When a neutral Pt vacancy in PtCuAl3 in P3m1 (30-atom cell) is calculated with DFT-PBE, the mean outward relaxation of the nearest neighbours around the defect is -0.065 angstrom and the largest atomic shift in the host crystal is 0.159 angstrom.
When the neutral As vacancy (4-fold site) in tetragonal As3Ca2CsRb4 in I4/mmm (30-site supercell) is calculated with DFT-PBE, the mean outward relaxation of the nearest neighbours around the defect is 0.114 angstrom and the largest atomic shift in the host crystal is 0.119 angstrom.
When the neutral O vacancy (next to 5 Mg and 1 Zn) in monoclinic CdMg4O6Zn in Pm (24-site supercell) is calculated with DFT-r2SCAN, the mean outward relaxation of the nearest neighbours around the defect is -0.017 angstrom and the largest atomic shift in the host crystal is 0.544 angstrom.
When a neutral P antisite on the In site in trigonal ordered In0.5Ga0.5P in P3m1 (36-site supercell) is calculated with DFT-r2SCAN, the mean outward relaxation of the nearest neighbours around the defect is -0.098 angstrom and the largest atomic shift in the host crystal is 0.251 angstrom.
We ran rVV10 on the neutral Se vacancy (site 2 of 4) in trigonal Se4SnTi in P3m1 (24-site supercell) and found that its mean outward relaxation of the nearest neighbours around the defect is 0.014 angstrom and its largest atomic shift in the host crystal is 0.264 angstrom.
We ran DFT-PBEsol on a neutral Ge antisite on the Sn site (next to 4 Ge) in rhombohedral ordered Sn0.25Ge0.625Si0.125 in R3m (32-site supercell) and found that its mean outward relaxation of the nearest neighbours around the defect is -0.118 angstrom and its largest atomic shift in the host crystal is 0.130 angstrom.
We ran DFT-PBE on a neutral Ga antisite on the Ti site in tetragonal GaO6TaTi in P4_2nm (36-site supercell) and found that its mean outward relaxation of the nearest neighbours around the defect is 0.034 angstrom and its largest atomic shift in the host crystal is 0.056 angstrom.
We ran DFT-PBE on the neutral N vacancy (site 4 of 4) in rhombohedral Al5GaN6 in R3 (48-site supercell) and found that its mean outward relaxation of the nearest neighbours around the defect is -0.032 angstrom and its largest atomic shift in the host crystal is 0.075 angstrom.
We ran DFT-PBE on the neutral Cd vacancy in perovskite caesium cadmium fluoride (40-site supercell) and found that its mean outward relaxation of the nearest neighbours around the defect is 0.200 angstrom and its largest atomic shift in the host crystal is 0.200 angstrom.
We ran DFT-PBEsol on the neutral K vacancy (10-fold site) in tetragonal H5K3Zn in I4/mcm (36-site supercell) and found that its mean outward relaxation of the nearest neighbours around the defect is 0.151 angstrom and its largest atomic shift in the host crystal is 0.222 angstrom.
When a neutral In vacancy (site 3 of 5) in In5Al3P8 in R3m (48-atom cell) is calculated with DFT-PBEsol, the mean outward relaxation of the nearest neighbours around the defect is -0.358 angstrom and the largest atomic shift in the host crystal is 0.405 angstrom.
We ran r²SCAN+D3(BJ) on a neutral S antisite on the Ti site in 1T-titanium disulphide (27-site supercell) and found that its mean outward relaxation of the nearest neighbours around the defect is -0.077 angstrom and its largest atomic shift in the host crystal is 0.082 angstrom.
When the neutral Zr vacancy in orthorhombic ZrSi2 (zirconium disilicide) in Cmcm (30-site supercell) is calculated with DFT-r2SCAN, the mean outward relaxation of the nearest neighbours around the defect is -0.114 angstrom and the largest atomic shift in the host crystal is 0.185 angstrom.
When the neutral Al vacancy in orthorhombic AlAs (aluminium arsenide) in Cmc2_1 ((10-10)-oriented, in-plane biaxial strain of -1%, supercell size 32 atoms) is calculated with DFT-PBEsol, the mean outward relaxation of the nearest neighbours around the defect is -0.283 angstrom and the largest atomic shift in the host crystal is 0.299 angstrom.
When a neutral W antisite on the Zn site in cubic double perovskite barium zinc tungstate (40-site supercell) is calculated with DFT-r2SCAN, the mean outward relaxation of the nearest neighbours around the defect is -0.059 angstrom and the largest atomic shift in the host crystal is 0.059 angstrom.
We ran DFT-PBEsol on a neutral Al-on-Sb antisite in Al2PSb in R3m (28-atom cell) and found that its mean outward relaxation of the nearest neighbours around the defect is -0.108 angstrom and its largest atomic shift in the host crystal is 0.234 angstrom.
We ran rev-vdW-DF2 on a neutral Mo-on-Se antisite (site 1 of 4) in WMo3Se8 in Pmm2 (24-atom cell) and found that its mean outward relaxation of the nearest neighbours around the defect is -0.064 angstrom and its largest atomic shift in the host crystal is 0.071 angstrom.
When the neutral Ti vacancy (next to 3 C) in trigonal CIn2NTi4 in P-3m1 (32-site supercell) is calculated with DFT-PBEsol, the mean outward relaxation of the nearest neighbours around the defect is 0.082 angstrom and the largest atomic shift in the host crystal is 0.082 angstrom.
We ran DFT-PBE on the neutral Ga vacancy (next to 1 As and 3 P) in monoclinic ordered Ga0.4Al0.6P0.4As0.6 in Cm (30-site supercell) and found that its mean outward relaxation of the nearest neighbours around the defect is -0.067 angstrom and its largest atomic shift in the host crystal is 0.156 angstrom.
When a neutral Cd antisite on the Zn site (site 3 of 4) in trigonal ordered Cd0.5Zn0.5S0.75Se0.25 in P3m1 (48-site supercell) is calculated with DFT-PBEsol, the mean outward relaxation of the nearest neighbours around the defect is 0.154 angstrom and the largest atomic shift in the host crystal is 0.161 angstrom.
When the neutral Ni vacancy in Cu3Au-type MnNi3 (32-site supercell) is calculated with DFT-PBE, the mean outward relaxation of the nearest neighbours around the defect is -0.020 angstrom and the largest atomic shift in the host crystal is 0.070 angstrom.
When a neutral As vacancy in B2AsSb in R3m (28-atom cell) is calculated with DFT-PBEsol, the mean outward relaxation of the nearest neighbours around the defect is 0.187 angstrom and the largest atomic shift in the host crystal is 0.284 angstrom.
We ran PBE+D3(BJ) on the neutral S vacancy (next to 3 Sn) in trigonal HfS4Sn in P-3m1 (24-site supercell) and found that its mean outward relaxation of the nearest neighbours around the defect is 0.001 angstrom and its largest atomic shift in the host crystal is 0.684 angstrom.
When the neutral N vacancy in wurtzite boron nitride (48-site supercell) is calculated with DFT-r2SCAN, the mean outward relaxation of the nearest neighbours around the defect is 0.024 angstrom and the largest atomic shift in the host crystal is 0.108 angstrom.
We ran DFT-PBEsol on a neutral Te vacancy (site 2 of 5) in Te5Se7 in P1 (36-atom cell) and found that its mean outward relaxation of the nearest neighbours around the defect is 0.213 angstrom and its largest atomic shift in the host crystal is 0.602 angstrom.
We ran DFT-PBEsol on the neutral Al vacancy (site 2 of 6) in monoclinic Al6AsP5 in Pm (24-site supercell) and found that its mean outward relaxation of the nearest neighbours around the defect is -0.013 angstrom and its largest atomic shift in the host crystal is 0.106 angstrom.
When the neutral Al vacancy (site 2 of 2) in C14 zirconium dialuminide (36-site supercell) is calculated with DFT-r2SCAN, the mean outward relaxation of the nearest neighbours around the defect is -0.157 angstrom and the largest atomic shift in the host crystal is 0.169 angstrom.
We ran rev-vdW-DF2 on a neutral Mo antisite on the I site in hexagonal AsIMo in P6_3mc (24-site supercell) and found that its mean outward relaxation of the nearest neighbours around the defect is -0.135 angstrom and its largest atomic shift in the host crystal is 0.138 angstrom.
We ran DFT-PBEsol on a neutral Si antisite on the Ge site in orthorhombic ordered Si0.5Ge0.5O2 in Cmmm (biaxially strained by -2.25% in the (001) plane (tetragonal {001}), cell of 24 atoms) and found that its mean outward relaxation of the nearest neighbours around the defect is -0.064 angstrom and its largest atomic shift in the host crystal is 0.079 angstrom.
When the neutral Cr vacancy in spinel cobalt(II) chromite (28-site supercell) is calculated with DFT-PBEsol, the mean outward relaxation of the nearest neighbours around the defect is 0.195 angstrom and the largest atomic shift in the host crystal is 0.246 angstrom.
We ran DFT-PBEsol on a neutral Au antisite on the Sn site (next to 3 Au and 3 Cu) in hexagonal AuCuSn2 in P-6m2 (32-site supercell) and found that its mean outward relaxation of the nearest neighbours around the defect is -0.017 angstrom and its largest atomic shift in the host crystal is 0.068 angstrom.
When a neutral Si vacancy (next to 5 Si, 2 Ta and 3 W) in TaW3Si8 in P4/mmm (24-atom cell) is calculated with DFT-r2SCAN, the mean outward relaxation of the nearest neighbours around the defect is -0.012 angstrom and the largest atomic shift in the host crystal is 0.108 angstrom.